| compound | space group | method | remark | direction-averaged v_ST [km/s] | fast S-wave velocity V_S1 averaged over propagation directions [km/s] |
|---|---|---|---|---|---|
| monoclinic Ga2O3 | - | r2SCAN meta-GGA | the longest shear waves are probably too slow | 3.23 | 4.13 |
| monoclinic ZrO2 | P21/c | HSE06 (partly with r2SCAN force constants) | the longest shear waves are probably too slow | 3.72 | 4.47 |